Simulation summary

| formula | symmetry | system | method | remark | result |
|---|---|---|---|---|---|
| Al₂Lu | Fd3̄m | Nᵢ–V_Al complex | DFT-PBEsol | not checked against measurements | E_f − E_f,min for N sites, Al-rich limit bounded by zero native defect formation energy 2.02 eV; E_f − E_f,min for N sites, Lu-rich limit bounded by zero native defect formation energy 1.00 eV; formation energy relative to the most stable N site, at the midpoint of the chemical potential range 1.51 eV |
| AuAl | P2₁/m | Nᵢ–V_Al complex, vacancy at the Al 2e site (NN Au at 2.61 Å), cell angle β = 92° | DFT-PBEsol | not checked against measurements; a lower pair with a displaced host atom isn't counted; a host atom left its site as it relaxed; may depend on the cell's size; only metastable, as the same atoms are lower as a pair | E_f − E_f,min for N sites, Au-rich limit bounded by zero native defect formation energy 1.13 eV; E_f − E_f,min for N sites, Al-rich limit bounded by zero native defect formation energy 3.04 eV; formation energy relative to the most stable N site, at the midpoint of the chemical potential range 2.08 eV |
| NbSi₂ (niobium disilicide) | P6₂22 | nitrogen displaced off-center from the silicon lattice site | DFT-PBEsol | not checked against measurements | E_f − E_f,min for N sites, Nb-rich limit bounded by zero native defect formation energy 0.02 eV; E_f − E_f,min for N sites, Si-rich limit bounded by zero native defect formation energy 2.77 eV; formation energy relative to the most stable N site, at the midpoint of the chemical potential range 1.12 eV |
| Pt2Si | I4/mmm | off-center N on Si's site | DFT-PBEsol | not checked against measurements; only metastable, as the same atoms are lower as a pair | E_f − E_f,min for N sites, Pt-rich limit bounded by zero native defect formation energy 0.33 eV |